DFT results

Q: What does r²SCAN+rVV10 give for a freestanding Hf$_{0.5}$Zr$_{0.5}$O$_{2}$ membrane with (101) faces and 16 cation layers, derived from the polar oIII polymorph (Pca2_1) ([001] polar axis, Hf and Zr on alternating atomic planes, pristine surfaces) (remark: not checked against measurements; includes the effect of the field from its faces' net charge; it may have no barrier to the lower form; only metastable)?
A: The half the slab's total excess 2D stress along the 5.04 Å lattice vector (tensile positive) is -5.44 N/m, the surface excess stress per side of the slab, at right angles to the 5.04 Å cell axis (negative if compressive) is 0.73 N/m and the magnitude of the shear component of the excess stress per face along the 5.04 Å axis is 0.49 N/m.